First-principles data

The etch step (*Si)2(*SiH)SiH + HF(g) → (*Si)2SiHF + *SiH2 (HF breaking the Si-Si dimer bond) on (2×1) Si(100) with H on every dimer atom, one each (1.18 nm^2 surface supercell) was studied in rev-vdW-DF2//r²SCAN+rVV10 (remark: not checked against measurements), where its adsorption energy of the unreacted molecule (negative = exothermic) equals -0.19 eV and its energy of the product relative to the separated reactants equals -1.15 eV.
Within RPBE//r²SCAN+rVV10, the etch step (*O)Si(OH)3 + H2O(g) → *OH + Si(OH)4(g) (H2O breaking the last Si-O back bond, with a neighbouring group of the surface as the proton's relay; once the site has reacted with 1 H2O) on amorphous SiO<sub>2</sub> surface with an OH density of 4.1 nm⁻² (one Si at the site coordinated before the step to O at 1.61, 1.62, 1.63 and 1.64 Å, 1.45 nm² simulation cell) (remark: not checked against measurements; one patch of a glass that a learned potential made; one site of one small amorphous model; the surface is metastable, as it has a lower form) is found to have an adsorption energy of the unreacted molecule (negative = exothermic) of -0.21 eV, an energy of reaction between the separated reactants and the separated products of -0.24 eV, a reaction energy from the separated reactants to the separated products, at the best site found of -0.26 eV, a reaction energy to the adsorbed products, referenced to the separated reactants, excluding desorption of -0.56 eV and an energy change on desorption of the gaseous product of 0.32 eV.